| crystal | symmetry | case | theory | mean outward relaxation of the nearest neighbours around the defect [Å] | maximum host-atom displacement [Å] |
|---|---|---|---|---|---|
| ordered In0.4Al0.6P0.4As0.6 | Cm, no. 8 | neutral Al-on-As antisite defect (next to 3 Al and 1 In), 30-atom cell | DFT (LDA) | 0.065 | 0.090 |
| CdZn2O3 | Cm, no. 8 | neutral Cd-on-Zn antisite defect (site 2 of 4), 36-atom cell | DFT (PBEsol) | 0.189 | 0.210 |
| double perovskite Cs2AgInBr6 | Fm-3m | neutral Ag-on-In antisite, 40-atom cell | DFT (r2SCAN) | 0.095 | 0.095 |
| MgCr2O4 | I4_1/amd, no. 141 | neutral Mg vacancy, 28-atom cell | DFT (r2SCAN) | 0.108 | 0.111 |